Calculated properties

Calculations on TaNF4* decomposition to TaF4* + N* on the N termination of ε-TaN(10-11) with rev-vdW-DF2 (remark: the saddle has no imaginary mode on a rigid slab; the barrier may be too low, as DFT didn't follow the whole path) yield a stretched Ta-N bond length in the TS geometry (bond breaking) of 3.24 Å, a net Bader charge of the adsorbate at the transition state of -1.40 e and an E_ZPE(TS) − E_ZPE(IS) of -0.03 eV.